First-principles data

CH2NH adsorbed on Mo/N-terminated β-Mo2N(001) by rev-vdW-DF2 (remark: this method missed its lab check) -> chemisorption or physisorption energy (negative if bound) -2.53 eV, E_form (ref. CH₄(g), NH₃(g), H₂(g)) -0.12 eV
the hcp Ru(10-10) / 6.9 O atoms per nm² / hcp Ru(10-10) junction, listed from the bottom up, close-packed rows parallel by PBEsol (remark: the same calculation in r2SCAN missed its lab check; an idealized interface; the parted faces rebuild) -> work of separation along the weakest cleavage plane 4.29 J/m²
reaction Te(SH)(g) + e⁻ → Te⁻(g) + SH(g) by PBE0-D3(BJ)//ωB97X-D3(BJ) (remark: not checked against measurements) -> thermochemical reaction threshold ΔE(0 K) 0.48 eV
a-Si₃N₄ with 4.3 NH₂/nm² and 4.3 NH/nm², inhibitor layer of acetylacetone (enol) (bound by Hacac + NH2* → C5H7O2* + NH3), A = 1.16 nm² per cell by ωB97M-V//r2SCAN+rVV10 (remark: r2SCAN+rVV10 missed its lab check on layers' densities and losses; one patch of a glass that a learned potential made; the slab has a lower form; this layer may not form) -> saturation packing density, limited by available sites or by a loss of over 0.5 eV in energy gain relative to the first molecule 3.4 molecules per nm²
β-Ga2O3 (C2/m) with Mo on 1.67% of the Ga sites (6.3×10²⁰ cm⁻³), periodic array of neutral dopants, site beside 6 O, at the undoped r2SCAN lattice, no spin-orbit coupling by r²SCAN (remark: not checked against measurements; other states lie between the host-like edges) -> calculated doping-induced change in the separation of the host-like conduction and valence band edges 0.068 eV
GaN (F-43m), intrinsic stacking fault on (111), repeated every 44 Å by TASK on r2SCAN geometries (remark: not checked against measurements; a shift away from the gap comes only from the repetition) -> calculated narrowing of the energy gap Eg 0.021 eV, VBM shift relative to the perfect crystal 0.036 eV, conduction-band-edge shift with respect to the defect-free crystal, ΔE_CBM 0.015 eV
HBr + clean bixbyite In₂O₃(111) system, molecular adsorption, coverage 0.56 nm⁻² by rev-vdW-DF2//r2SCAN+rVV10 (remark: not checked against measurements; at best metastable, as a reacted form is lower in r2SCAN+rVV10) -> E_slab+ads − E_slab − E_ads,free -0.39 eV
aqueous-phase scission of the germanium–silicon bond in Ge(SiH₃)₂F-SiH₃ (a molecular model for SiGe) by HF, 3 additional explicit water molecules, 1 M etchant, associative mechanism by LC-ωPBE-D3(BJ)/SMD//B3LYP-D4 (remark: this method missed its lab check) -> reactant-complex free energy at 25 °C, referenced to the free reactants 25.3 kJ/mol, Gibbs energy of the addition intermediate at 25 °C measured from the isolated reactants 39.2 kJ/mol, G(TS2) − G(separated reactants) for Ge–Si bond breaking with H transfer at 25 °C 167.8 kJ/mol, Gibbs free energy change from the separated reactants to the product complex at 25 °C 9.8 kJ/mol
NF₃ on clean C54-TiSi₂(001), coverage 0.64 per nm², reacted: split into N (on Si and Ti), F (on Si) and 2 × F (on Ti), 3 F-N bonds opened by rev-vdW-DF2 (remark: not checked against measurements; the thin slab distorts; the surface is metastable, as it has a lower form; other products may be lower) -> reactive adsorption energy relative to the gas-phase molecule (negative = exothermic) -12.84 eV
monoclinic HfO₂, interstitial carbon (Cᵢ), charge +2, C1 symmetry, local vibrational mode: the 2nd highest of 3, an asymmetric O-C-O stretch by r²SCAN -> fractional contribution of the defect's carbon atom to the kinetic energy of the mode 0.68, fractional contribution to the kinetic energy of the mode from one oxygen atom located 1.33 Å from the defect carbon 0.23, fractional contribution to the kinetic energy of the mode from one oxygen atom located 1.31 Å from the defect carbon 0.07
SiO(ads) on Mo₅Si₃(110) with Si termination by r2SCAN+rVV10//rev-vdW-DF2 (remark: the same calculation in rev-vdW-DF2 missed its lab check) -> chemisorption or physisorption energy (negative if bound) -2.62 eV, E_form (ref. H₂O(g), SiH₄(g), H₂(g)) -0.87 eV
fcc Cu, substitutional iridium (IrCu) by PBEsol (remark: this method missed its lab check) -> relaxation volume ΔV_rel 3.7 Å³, formation energy sensitivity to equibiaxial tensile strain in the (111) plane, ∂E_form/∂ε -50 meV/%, strain coefficient of the formation energy for uniaxial stress along [100], tension positive -7 meV/%
a-In–Ga–Zn–O with cation ratio In:Ga:Zn = 4:1:1, Zn atom (bonded to 4 O; 3.74 Å from the defect) at an O vacancy holding two H (charge +2; as one H on metal and a hydroxyl; the missing O was bonded to 3 In and 1 Ga; nearest metals In at 2.2 Å, In at 2.2 Å, In at 2.3 Å, Ga at 2.4 Å and In at 3.1 Å) by r²SCAN (remark: not checked against measurements; a learned potential made the glass; without the cell's charged background, about 0.2 eV higher per unit of positive charge; with the core hole its sign may differ) -> initial-state ΔBE(Zn 1s) vs. the Zn mean in the defect-free film 0.29 eV, Zn 1s BE shift (initial state only, same atom, defective minus pristine) 0.12 eV
clean a-InGaZnO₄, etch step CH3F(g) → CH3 (on 1 O) + F (on 1 In and 1 Zn) (CH3F breaking its C-F bond), surface area of 1.16 nm² per cell by rev-vdW-DF2//r2SCAN+rVV10 (remark: not checked against measurements; one patch of a glass that a learned potential made) -> intrinsic activation energy (relative to the adsorbed reactant) 1.61 eV, saddle-point energy relative to the separated reactants 0.95 eV, reverse activation energy 1.37 eV
a-InGaO (In:Ga = 1:1), O atom (bonded to 1 In and 2 Ga at 1.85 to 2.15 Å), quenched sample no. 2, free of defects by r²SCAN (remark: such values missed their lab check; a learned potential made the glass) -> nuclear quadrupole coupling constant C_Q of ¹⁷O 3.47 MHz, asymmetry parameter η of the electric field gradient tensor 0.77
an isolated pair of neutral F and La atoms, lowest electronic state found, head-on collision, by centre-of-mass energy by scalar-relativistic r2SCAN (remark: not checked against measurements) -> minimum approach distance at an energy of 1000 eV 0.4912 Å
the gas-phase reaction B(NMe2)2(OiPr) → B(NMe2)(OiPr) + NMe2 by ωB97M(2)//PBE0-D3(BJ) (remark: not checked against measurements) -> bond dissociation energy at 298 K (as an enthalpy) 457.2 kJ/mol
monoclinic P21/c Hf₀.₅Zr₀.₅O₂(111), with water at a chemical potential of -1.5 eV from a free molecule's energy at 0 K, lowest termination found by r2SCAN+rVV10 (remark: this method missed its lab check) -> surface energy 1.47 J/m²
isolated Cl⁰–Zn⁰ atom pair, lowest-lying state found, central collision (b = 0), energy in the centre-of-mass frame by scalar-relativistic PBE0 (remark: not checked against measurements) -> minimum approach distance at an energy of 1 eV 1.653 Å, minimum approach distance at an energy of 3 eV 1.570 Å, minimum approach distance at an energy of 10 eV 1.405 Å, minimum approach distance at an energy of 30 eV 1.192 Å, minimum approach distance at an energy of 100 eV 0.920 Å, minimum approach distance at an energy of 300 eV 0.701 Å
gaseous Mo(NtBu)(NH2)2⁻, anion of: diamido(tert-butylimido)molybdenum by ωB97M-V//ωB97X-D3(BJ) -> spin multiplicity of the ground state 2
gaseous ZrCpH, name: (cyclopentadienyl)hydridozirconium by PBE0-D3(BJ)//ωB97X-D3(BJ) (remark: not checked against measurements; a ground state's spin is unsure) -> EA_ad 0.63 eV, vertical detachment energy (VDE) of the anion 0.63 eV
dissociation of SiBr₃N(CH₃)₂* into SiBr₂N(CH₃)₂* and Br* on the Si-terminated TiSi(210) surface (lattice parameters b < c < a) by rev-vdW-DF2 (remark: not checked against measurements) -> reaction energy E_rxn, non-interacting separate adsorbates -1.67 eV
GaP (No. 216), substitutional C solute on the P site at a coherent (111) twin boundary, rotational twin, charge state -1 by r2SCAN (VASP) (remark: not checked against measurements; uncertain by about 0.005 eV from the potential step across the fault) -> dopant segregation energy at the site closest to the fault plane, taken from the side of the polar fault with the lower dopant energy, negative values meaning segregation is favored 0.040 eV, dopant segregation energy at the most favorable site near the fault, taken from the side of the polar fault with the lower dopant energy, negative values meaning segregation is favored 0.002 eV
one added water molecule (whole or as two hydroxyls) in amorphous Ga-Zn oxide (Ga:Zn = 5:1), at a site beside a void where it rests at charge 0 as two hydroxyls, with O bonded to Ga at 1.93 Å, Ga at 2.10 Å, and O bonded to Ga at 1.90 Å, Ga at 1.97 Å by HISS (remark: a learned potential made the glass; not checked against measurements, and a related check on crystals missed; one site in one model) -> E(2 OH) − E(intact molecule) -0.06 eV
OH⁻ + AsH₂ fragmentation channel in DEA to gaseous AsH₂(OH) by CCSD(T)//ωB97X-D3(BJ) (remark: not checked against measurements) -> thermochemical reaction threshold ΔE(0 K) 1.49 eV
gaseous W(PF3)3⁺, doublet, cation of: tris(trifluorophosphine)tungsten by ωB97X-D3(BJ) -> Hirshfeld charge on W 0.42 e, least positive Hirshfeld charge on one trifluorophosphine ligand 0.16 e, most positive Hirshfeld charge on one trifluorophosphine ligand 0.22 e, spin population (Hirshfeld) of the tungsten atom 0.75, lowest Hirshfeld spin population on one trifluorophosphine ligand 0.07, highest Hirshfeld spin population on one trifluorophosphine ligand 0.10
Si₂H₆* on Si-terminated t-WSi₂(112) by rev-vdW-DF2 (remark: this method missed its lab check on binding energies) -> harmonic-oscillator adsorption free energy at 10 Pa, 200 °C 0.70 eV, harmonic-oscillator adsorption free energy at 10 Pa, 300 °C 0.91 eV, harmonic-oscillator adsorption free energy at 10 Pa, 400 °C 1.12 eV
pristine CoSi₂(111) terminated by a complete Si–Co–Si triple layer, N atom (in C8H24N4Ta; bonded to 2 C and Ta, and to Si of the surface) of reacted Ta(NMe2)5 (split into C8H24N4Ta (on Co and Si) and C2H6N (on Si)), at a coverage of 0.91/nm² by r2SCAN ΔSCF on r2SCAN+rVV10 geometries (remark: not checked against measurements; other products may be lower) -> N 1s binding energy plus the adsorbate-free surface's work function, minus the mean 1s binding energy of the inequivalent N atoms bonded to 2 C and Ta in gas-phase Ta(NMe2)5 1.20 eV, initial-state part of the N 1s shift (relative to N bonded to 2 C and Ta in gaseous Ta(NMe2)5, the mean over its unlike such atoms, after adding the adsorbate-free surface's work function) 3.12 eV, final-state (screening) part of the N 1s shift (relative to N bonded to 2 C and Ta in gaseous Ta(NMe2)5, the mean over its unlike such atoms, after adding the adsorbate-free surface's work function) -1.92 eV
a-In–Ga–Zn–O with cation ratio In:Ga:Zn = 1:3:2, O atom (bonded to 1 Ga and 3 Zn; to 1 Ga and 2 Zn without the defect; 3.77 Å from the defect) at an O vacancy (charge 0; the missing O was bonded to 1 Ga and 3 Zn; nearest metals Zn at 1.4 Å, Ga at 1.6 Å, Zn at 2.0 Å, Zn at 2.0 Å and Ga at 3.1 Å) by r²SCAN (remark: such values missed their lab check; a learned potential made the glass) -> nuclear quadrupole coupling constant C_Q of ¹⁷O -3.97 MHz, asymmetry parameter η of the electric field gradient tensor 0.85
CNH* -> CN* + H* on δ-Ni₂Si(100) with Ni termination, in the b < a < c setting by harmonic transition-state theory on rev-vdW-DF2 (remark: this method missed its lab check on barriers) -> log10 of the forward rate constant in s⁻¹ at 200 °C 5.1, log10 of the forward rate constant in s⁻¹ at 300 °C 6.6, log10 of the forward rate constant in s⁻¹ at 400 °C 7.6, log10 of the reverse rate coefficient in s⁻¹ per surface site at 300 °C, for unit coverages of the reacting species 4.4
diffusion of the pair of substitutional S and a vacancy on Ni sites in bulk CsCl-type NiAl by r²SCAN (remark: not checked against measurements) -> barrier to migration 2.88 eV
gas-phase reaction HfI4 + SiH3OH → Hf(OSiH3)I3 + HI, second reactant: a molecular model of a lone silanol, in its smallest model; surface modeled: silica by PW6B95-D3(BJ)//ωB97X-D3(BJ) (remark: not checked against measurements) -> enthalpy barrier at 298 K with respect to the free reactants on the singlet potential energy surface -1.1 kJ/mol